DFT results

With r2SCAN+rVV10, we obtain for CdIn2SnAs4 (I-4) a mean atomic volume of 28.1 Å3/atom.

With r²SCAN, we obtain for Ti2Cr2GaC3 (P63/mmc) (remark: the magnetic order is undecided) a net magnetic moment μ of 0.50 Bohr magnetons per atom.